Calculated properties

We ran PBEsol+SOC on KLi$_2$As (space group R3m) (at the lattice parameters of KLi$_2$P) (remark: doubtful: the gap is so narrow that the bands may be crossed or inverted) and found that its calculated electronic band gap is 0.06 eV.
We ran HSE06+D3(BJ) on PoSe$_2$ (space group P$\bar{1}$) and found that its calculated electronic band gap is 0.89 eV.
When ScTaO$_4$ (space group I$\bar{4}$m2) (-2.25% [001] uniaxial strain) is calculated with DD-RSH-CAM, the calculated electronic band gap is 5.06 eV.
When CdHgZn$_2$Te$_2$Se$_2$ (space group Cm) is calculated with LDA, the calculated electronic band gap is 0.00 eV.
When BeCd$_3$Te$_3$S (space group Cm) is calculated with r²SCAN, the calculated electronic band gap is 1.47 eV.
When CsTlTe (space group P3m1) is calculated with r2SCAN0, the calculated electronic band gap is 2.95 eV.
We ran r²SCAN on LiBa$_2$AgP$_2$ (space group P$\bar{6}$m2) and found that its calculated electronic band gap is 0.80 eV.
We ran PBEsol+DMFT on Ni$_3$Ge (space group P6$_3$/mmc) and found that its calculated electronic band gap is 0.00 eV.
When Mg5CdO6 (space group P-3m1) is calculated with HSE06, the calculated electronic band gap is 4.11 eV.
When Ag$_2$SiS$_3$ (space group Cc) is calculated with PBEsol+D3, the calculated electronic band gap is 1.34 eV.
We ran LDA on InAl$_2$PAs$_2$ (space group I$\bar{4}$m2) (-1% [110] uniaxial strain) and found that its calculated electronic band gap is 1.16 eV.
When Cs$_2$AuCdI (space group P4/nmm) (under 4 GPa) is calculated with HSE06, the calculated electronic band gap is 0.00 eV.
When MoZr$_3$STe$_7$ (space group P3m1) is calculated with r2SCAN+rVV10, the calculated electronic band gap is 0.00 eV.
We ran AM05 on CsWBr$_6$ (space group R$\bar{3}$m) (+4.5% (0001) biaxial strain) and found that its calculated electronic band gap is 0.00 eV.
We ran WC on Pd2Cl5F3 (space group Cm) (-1.2% biaxial strain in the (001) plane) and found that its calculated electronic band gap is 0.00 eV.
When CaCu$_3$B (space group P4mm) is calculated with HSE06, the calculated electronic band gap is 0.00 eV.